DFT results

V<sub>3</sub>SnO<sub>8</sub> (Immm); PBEsol; heat of formation: -2.20 eV/atom
AlB4N5 (I-4), at 8 GPa; r2SCAN; relative volume change: -2.241 %
BaCuSn (P-6m2), in the unit cell of BaAuSn; r2SCAN; product of resistivity and electron mean free path in the ab plane: 26.45 10⁻¹⁶ Ω m²; ρλ along the c-axis: 13.97 10⁻¹⁶ Ω m²
B5N4As (I-4); r2SCAN (remark: doubtful); electron band mass: 0.35 m_0
stannite Cu<sub>2</sub>HgSiTe<sub>4</sub>, uniaxial strain ∥ [100]: +0.8%; PBE0+SOC; computed energy band gap: 1.24 eV
Mg2BeZnSe4 (I-42m); PBEsol; m<sub>h</sub>* (harmonic average over directions): 0.415 m_0; G<sub>H</sub>: 22.89 GPa; isotropic Young's modulus in the Voigt–Reuss–Hill (VRH) scheme: 60.70 GPa; elastic modulus C<sub>11</sub>: 74.91 GPa; elastic modulus C<sub>12</sub>: 48.74 GPa
Sc<sub>4</sub>S<sub>4</sub>TeSe (Imm2); MACE-MPA-0+D3(BJ) (machine-learned potential); heat of formation: -1.46 eV/atom
BeZn<sub>2</sub>Se<sub>3</sub> (P3m1); optB86b-vdW; heat of formation: -0.69 eV/atom